At the HSE level, V_Si close to the interface between nitrided SiO2 and the polar faces of 4H-SiC (6.4 Å into the 4H-SiC from interface 2, the C face, (000-1), of 4H-SiC against nitrided SiO2, at a site bonded to 4 C) (remark: one site in one model; shallow levels aren't counted; the defect moves or rebonds away from this site) shows a stable charge with the Fermi level at the VBM of 4H-SiC of 2 e and a stable charge with the Fermi level at the CBM of 4H-SiC of -3 e.